When the Al-rich (1 1 1) antiphase boundary with displacement vector 1/2[1 -1 1] in CsCl-type RuAl is calculated with PBEsol + Landauer transport (remark: the same calculation in r2SCAN missed its lab check on pure metals' clean boundaries), the AR is 1.25 fΩ m², the average reflection probability R is 63.2 % and the Landauer conductance per unit area is 0.5070 ×10¹⁵ S/m².
We ran HSE06 at r2SCAN's lattice on a defect pair of a P-on-In antisite defect and In-site Si in zinc-blende indium phosphide (space group F-43m, cubic) (q = +1, point group Cs) (remark: the defect has a further local mode, which wasn't calculated; further local modes may be missing) and found that its average Si–P bond length (2 bonds of the defect Si, 64-site supercell, single k-point) is 2.253 angstrom and its mean separation of the defect's phosphorus atom from 3 neighbouring phosphorus atoms in a cell of 64 lattice sites sampled at one k-point is 2.282 angstrom.
We ran rev-vdW-DF2 on the reaction Ni(tmeda)Cl2* → Ni(CH3N(CH2)CH2CH2N(CH3)CH3)Cl2* + H* on Al/Ni-terminated NiAl(110) precovered with 12.2 Al per nm² (1.64 nm² cell, tmeda: tetramethylethylenediamine) (remark: this method missed its lab check on clean surfaces' barriers; an adsorbed state may be short-lived; it may split as it lands; only an estimate, as no saddle converged) and found that its intrinsic activation energy of the surface step, from the adsorbed reactant is 0.77 eV.
When a neutral Sb atom on Si's site in clean Si(001)-2×1, calculated in a cell of four dimers (1.18 nm² cell) is calculated with RPBE//r2SCAN+rVV10 (remark: r2SCAN+rVV10 missed its lab check), the segregation energy to the first (top) atomic layer from the 9th (negative = energetically favored) is -1.63 eV, the E_seg(9→2), negative = favourable is -0.61 eV, the segregation energy from the ninth to the third atomic layer (between the dimer rows), negative if favourable is -0.50 eV, the E(layer 3, under a dimer row) − E(layer 9) is -0.30 eV, the energy change on moving the atom from the ninth to the fourth layer, between dimer rows is -0.45 eV and the fourth-layer segregation energy under a dimer row, referenced to the ninth layer, negative if favourable is -0.37 eV.
We ran RPBE on the bcc Mo(110) / Al2Mo-terminated R-3c Al5Mo(0001) junction (from bottom to top, 15:5 cell coincidence, strain no more than 2.7%, close-packed rows aligned) (remark: the same calculation in r2SCAN missed its lab check; an idealized interface) and found that its Mo/Al5Mo work of adhesion, Mo lower and Al5Mo upper is 3.76 J/m^2.
When alpha-dicobalt silicide is calculated with r2SCAN+rVV10//rev-vdW-DF2 (remark: only collinear orders in a small cell were searched), the total magnetic moment per formula unit is 1.53 μB and the largest atomic magnetic moment is 1.02 μB.
When V_O with 2 added H near the a-Al2O3/a-In3GaZn2O8 interface (d_int = 0.4 Å (in a-In3GaZn2O8, from interface #1)) is calculated with TASK (remark: one site in one model; one charge is only metastable; the glass itself may hold the carrier; the same calculation in HSE06 missed its lab check), the Fermi level above the amorphous In3GaZn2O8 VBM at which charge states +2 and 0 have equal formation energy is 2.14 eV.
We ran HSE06-D3(BJ)//r2SCAN+rVV10 on RuO4 adsorbed on a full inhibitor layer of (dimethylamino)trimethylsilane (bound by SiMe3(NMe2) + H* → SiC3H9* + C2H7N; 2.8 per nm²) on a-SiO2 with an OH site density of 4.1 sites/nm² (A = 1.45 nm² per cell) (remark: not checked against measurements; one patch of a glass that a learned potential made; the slab has a lower form) and found that its molecular E_ads, negative for exothermic adsorption is -0.40 eV.